First-principles data

- gaseous Pt(MeCp)HMe2, name: hydridodimethyl(methylcyclopentadienyl)platinum: ωB97M-V//ωB97X-D3(BJ) carbon 2p content of the orbital vacated by vertical electron removal 62 %, platinum 5d content of the orbital vacated by vertical electron removal 24 %, hydrogen 1s content of the orbital vacated by vertical electron removal 12 %, √⟨r²⟩ of the orbital emptied upon vertical ionization 2.0 angstrom